Compound & Symmetry & Case & Theory & Remark & Result \\
\hline
bixbyite In2O3 & Ia-3 & S on O's site, charge +2 & r2SCAN & - & O Bader charge averaged over 2 atoms located 3.3 Å from the center of the defect -1.27 e; Bader effective charge of an individual In atom at a distance of 3.4 Å from the defect center 1.94 e; O Bader charge averaged over 2 atoms located 3.4 Å from the center of the defect -1.27 e; Bader effective charge of an individual In atom at a distance of 3.5 Å from the defect center 1.93 e; Bader effective charge of an individual O atom at a distance of 3.5 Å from the defect center -1.27 e; Bader effective charge of an individual O atom at a distance of 3.9 Å from the defect center -1.26 e \\
RuAl(110) (clean surface) & - & O atom (in Cl2MoO2; bonded to Mo, and to Al and 2 Ru of the surface) of reacted MoO2Cl2 (split into Cl2MoO (on Al and Ru) and O (on Al and Ru)), surface concentration Γ = 1.00 nm⁻² & r²SCAN on r²SCAN+rVV10 geometries & other products may be lower & ground-state q$_{Bader}$(O) -1.24 e; Bader charge on O in the core-hole state, including the charge of the hole -0.83 e; adsorbate's uptake of Bader electrons in response to core ionisation (overstates the charge transfer) 0.68 \\